Calculated properties

Within DFT (r2SCAN), a Ga atom (bonded to 4 O; to 5 O without the defect; 3.27 Å from the defect) at an O vacancy holding one H (charge +1; as H on metal; the missing O was bonded to 4 In; nearest metals In at 2.1 Å, In at 2.2 Å, In at 2.3 Å, In at 3.0 Å and Ga at 3.3 Å) in non-crystalline In-Ga oxide of metal composition In:Ga = 3:1 (remark: not checked against measurements; a learned potential made the glass; without the cell's charged background, about 0.2 eV higher per unit of positive charge; with the core hole its sign may differ) is found to have an initial-state Ga 1s binding-energy shift (relative to its element's mean in the defect-free film) of 0.11 eV and an initial-state Ga 1s binding-energy shift (relative to the same atom without the defect) of -0.11 eV.